| Compound | Symmetry | Case | Theory | Lowest zone-centre optic mode frequency (negative when imaginary) [1/cm] |
|---|---|---|---|---|
| KTlPb$_{2}$Br$_{6}$ | R3, #146 | - | SOGGA | 31.21 |
| Cd$_{2}$ZnSeTe$_{2}$ | I$\bar{4}$m2, #119 | under +1.2% shear between [001] and [100] | Stillinger-Weber (force field) | 64.42 |
| KNaCu$_{2}$Se$_{2}$ | P$\bar{3}$m1, #164 | - | r²SCAN | 51.39 |
| Lu$_{2}$ScInO | P4/mmm, #123 | - | HSE06 | 110.6 |
| Ir$_{3}$CuAl$_{4}$ | P4/mmm, #123 | - | GGA-PBEsol | 74.87 |
| FeCuP | P4/nmm, #129 | - | r²SCAN | 66.89 |
| Ca$_{2}$Ti$_{2}$SnSiO$_{10}$ | C2, #5 | +2.25% isotropic strain within the (010) plane | rigid-ion Morse (force field) | 10.74 |
| SiO$_{2}$ | C2, #5 | biaxially strained by -2.4% in the (010) plane, cell otherwise fixed | Tersoff (force field) | 57.13 |